We ran rev-vdW-DF2 on an ordered monolayer of the amine C4H11N (R-NH2 → RNH2*, R = butyl) on unmodified Cu2O (111) surface (grafting density 4.84 molecules/nm², 3 per simulation cell) (remark: a non-stoichiometric surface may be more stable; not every molecule is bonded to the surface; includes a rearrangement of the surface) and found that its number of tail bonds in the gauche conformation is 0 per cell, its average number of bonds to the surface is 0.67 per molecule and its average distance from the adsorbate's N to the surface Cu atoms it is bonded to is 1.94 Å. We ran ωB97M-V//r2SCAN+rVV10 on SiH2Cl2 adsorbed on a bare GaN(10-10) slab (coverage 1.01 per nm², reacted: split into SiH2Cl (on Ga and N) and Cl (on Ga), 1 Si-Cl bond opened) (remark: not checked against measurements; other products may be lower) and found that its E_ads for reactive adsorption from the gas phase (negative if exothermic) is -3.43 eV.